Calculations on rhombohedral Ge$_{3}$ZnS$_{3}$Se (space group No. 160) with PET-OMat-S (machine-learned potential) (remark: doubtful: it relaxed to a cell whose proportions differ from the given one's by over 8%) yield a lowest optical phonon frequency at Γ (imaginary shown as negative) of 14.58 1/cm.

With GFN1-xTB (tight binding), we obtain for tetragonal CdPb$_{3}$Se$_{4}$ (space group No. 123) a lowest optical phonon frequency at Γ (imaginary shown as negative) of 29.41 1/cm.

Calculations on rhombohedral Cu$_{2}$MnTeO$_{6}$ (space group No. 146) with MACE-MPA-0 (machine-learned potential) yield a lowest optical phonon frequency at Γ (imaginary shown as negative) of 112.8 1/cm.

Calculations on tetragonal GaFe$_{5}$ (space group No. 123) with PET-OMat-S (machine-learned potential) yield a lowest optical phonon frequency at Γ (imaginary shown as negative) of 130.5 1/cm.

Calculations on FePdCu2 (space group I-4m2) with GGA-PBEsol yield a lowest optical phonon frequency at Γ (imaginary shown as negative) of 158.1 1/cm.

With GAM, we obtain for cubic AlCoMnTa (space group No. 216) a lowest optical phonon frequency at Γ (imaginary shown as negative) of 216.8 1/cm.

With r²SCAN, we obtain for cubic strontium hafnium iron oxide Sr2HfFeO6 (space group Fm-3m) a lowest optical phonon frequency at Γ (imaginary shown as negative) of -27.95 1/cm.

Calculations on Ni3CuAl4 (space group Pmmm) with PET-OMat-S (machine-learned potential) yield a lowest optical phonon frequency at Γ (imaginary shown as negative) of 66.93 1/cm.

Calculations on tetragonal FeCrSrP$_{2}$ (space group No. 119) with PET-OMat-S (machine-learned potential) yield a lowest optical phonon frequency at Γ (imaginary shown as negative) of 112.0 1/cm.

Calculations on ReNi7 (space group Fm-3m) with GGA-PBEsol yield a lowest optical phonon frequency at Γ (imaginary shown as negative) of 105.6 1/cm.

With r²SCAN, we obtain for orthorhombic VNb$_{2}$TaN$_{4}$ (space group No. 25) (at 9 gigapascals) a lowest optical phonon frequency at Γ (imaginary shown as negative) of 188.3 1/cm.

Calculations on tetragonal GaCr$_{2}$Ta (space group No. 123) with PET-OMat-S (machine-learned potential) yield a lowest optical phonon frequency at Γ (imaginary shown as negative) of 142.9 1/cm.

With GGA-PBEsol, we obtain for trigonal RhBaO$_{6}$Br (space group No. 149) a lowest optical phonon frequency at Γ (imaginary shown as negative) of 93.46 1/cm.

Calculations on orthorhombic Al$_{3}$InP$_{2}$Sb$_{2}$ (space group No. 35) with SG4 yield a lowest optical phonon frequency at Γ (imaginary shown as negative) of 51.30 1/cm.

Calculations on tetragonal AlCo$_{3}$Nb$_{2}$ (space group No. 123) with PET-OMat-S (machine-learned potential) yield a lowest optical phonon frequency at Γ (imaginary shown as negative) of 101.4 1/cm.

Calculations on tetragonal Mg$_{3}$BN$_{3}$ (magnesium boron nitride) (space group No. 123) (+1.5% (100) biaxial strain, out-of-plane dimension fixed) with PET-MAD-S 1.6 (machine-learned potential) yield a lowest optical phonon frequency at Γ (imaginary shown as negative) of 149.7 1/cm.